DFT results

DFT-HSE06 gives Pb₃Sn₃Ge₆Si₈ [Pm, No. 6] (remark: doubtful: it includes the strain energy of another functional's geometry) an enthalpy of mixing ΔH_mix from the Cm end members Sn₃Ge₃Si₄ and Pb₃Ge₃Si₄ of 4.521 meV/atom.